Calculated properties

DFT-HSE06 predicts that CaSe3 (space group Cmcm, no. 63) has a calculated band gap E_g of 0.72 eV.
HSE06+D3 predicts that Se2Te (space group C2, no. 5) has a calculated band gap E_g of 1.59 eV.
HSEsol gives AlGa4InSb6 (space group P3m1, no. 156) (uniaxial [11-20] strain of -3%) a calculated band gap E_g of 0.26 eV.
HISS predicts that AsGaSZn (space group R3m, no. 160) has a calculated band gap E_g of 2.40 eV.
r²SCAN+rVV10 gives CdPbSeTe (space group P3m1, no. 156) (external pressure of 4.5 GPa) a calculated band gap E_g of 0.15 eV.
r²SCANh predicts that AlB4N5 (space group R3m, no. 160) (external pressure of 20 GPa) has a calculated band gap E_g of 4.06 eV.
DFT-HSE06 predicts that Mg4NiTl (space group I422) has a calculated band gap E_g of 0.00 eV.
DFT-HSE06 predicts that Mg2S3Zn (space group P-3m1, no. 164) has a calculated band gap E_g of 2.66 eV.
DFT-HSE06 predicts that FeIn2 (space group Fmmm, no. 69) (remark: not the ground state) has a calculated band gap E_g of 0.00 eV.
HSE12s+SOC gives V3Mo5 (space group P4/mmm) (at 16 GPa) a calculated band gap E_g of 0.00 eV.
LAK gives Ag2BaZn (space group R-3m, no. 166) a calculated band gap E_g of 0.00 eV.
DFT-HSE06 gives SiTi2 (space group Immm, no. 71) (lattice fixed to that of Ti2Ga) a calculated band gap E_g of 0.00 eV.